K2 Pt3 Te4 (Fmmm, No. 69) by HSE06 hybrid DFT => theoretical band gap 1.34 eV
Fr2NbSeCl5 (I4mm), +3% uniaxial strain along [001], other dimensions held by TASK => theoretical band gap 2.43 eV
V6SiAs (Pm-3) by HSEsol => theoretical band gap 0.00 eV
MoPd4 (I4/m) by HSE06 hybrid DFT => theoretical band gap 0.00 eV
TeO2F2 (P4/mmm) by HSE06 hybrid DFT => theoretical band gap 2.06 eV
Ca3AuN (Pm-3m), +1.2% uniaxial strain along [001] by MS-PBEl => theoretical band gap 0.00 eV
Cd3HgSTe3 (P3m1) by LC-ωPBE => theoretical band gap 5.06 eV
S1 Se1 Zn2 (P3m1, No. 156), uniaxial [0001] strain of +2.25%, laterally clamped by HLE17 => theoretical band gap 2.36 eV
Al2 As2 Ga1 Sb1 (I$\bar{4}$m2, No. 119), uniaxial [100] strain of +2.25%, laterally clamped by evGW@r2SCAN => theoretical band gap 1.78 eV
zinc-blende MgSe (F-43m), +1.2% shear strain between [001] and [110] by SCAN0 => theoretical band gap 4.62 eV; vs experimental value: unstrained MgSe (zinc blende, F-43m): band gap 4.05 eV (300 K)
Pt2 S3 Se3 V1 (P3m1, No. 156) by HSE06 hybrid DFT => theoretical band gap 0.00 eV
WMo5Al2 (P-4m2) by HSE06 hybrid DFT => theoretical band gap 0.00 eV